Simulation summary

niobium diboride (space group C2/m, #12) | DFT-r2SCAN | density ρ: 6.75 g/cc | signed distance to the hull of all other phases (positive above): 58 meV/atom | cohesive energy (E_coh): 6.97 eV/atom | total density of states (TDOS) at EF: 0.30 per eV per atom; vs observed: NbB2 (P6/mmm): cohesive energy 480.3 kcal/mol (derived from the formation enthalpy); NbB2 (hexagonal, P6/mmm): density 6.8 g/cm³ (298 K)
Al4As4MgTe (space group Pmn2_1, #31) | r²SCAN+rVV10 | density ρ: 3.80 g/cc | signed distance to the hull of all other phases (positive above): 43 meV/atom | cohesive energy (E_coh): 3.80 eV/atom
AuGaHg2Ni2Zn (space group I4mm, #107) | DFT-r2SCAN | density ρ: 12.92 g/cc | signed distance to the hull of all other phases (positive above): 101 meV/atom | cohesive energy (E_coh): 2.68 eV/atom | total density of states (TDOS) at EF: 0.34 per eV per atom
Fr2Si4O9 (space group P63/m) | DFT-r2SCAN | density ρ: 5.70 g/cc | signed distance to the hull of all other phases (positive above): 44 meV/atom
Ge8Mn11 (space group Pnma, #62) | DFT-r2SCAN | density ρ: 7.35 g/cc | signed distance to the hull of all other phases (positive above): 27 meV/atom | cohesive energy (E_coh): 3.66 eV/atom | total density of states (TDOS) at EF: 0.45 per eV per atom; vs observed: density 7.38 g/cm³ (orthorhombic)
Cu2ScSi2 (space group I4/mmm, #139) | DFT-r2SCAN | density ρ: 5.23 g/cc | signed distance to the hull of all other phases (positive above): -35 meV/atom | cohesive energy (E_coh): 4.76 eV/atom | total density of states (TDOS) at EF: 0.20 per eV per atom
ClI4KSn2 (space group Cmcm, #63) | DFT-r2SCAN | density ρ: 3.77 g/cc | signed distance to the hull of all other phases (positive above): 59 meV/atom | cohesive energy (E_coh): 2.61 eV/atom
gallium monoxide (space group R-3, #148) | DFT-r2SCAN | density ρ: 4.60 g/cc | signed distance to the hull of all other phases (positive above): 73 meV/atom | cohesive energy (E_coh): 4.54 eV/atom